Compound & Space group & Case & Theory & BEEF-vdW decomposition energy ΔE_d (compound minus competing-phase mixture) [meV per atom] \\
\hline
Pd3WTa4Se & P4/nmm & compare: mixture & BEEF-vdW against the same mixture relaxed again & 35 \\
Co12SrB6 & R-3m & compare: mixture & BEEF-vdW against the same mixture relaxed again & -2 \\
NH4WO3 & P-4m2 & compare: mixture & BEEF-vdW against the same mixture relaxed again & 95 \\
Li3Zr3TiNi4In3Pb & Cm & compare: mixture & BEEF-vdW against the same mixture relaxed again & 69 \\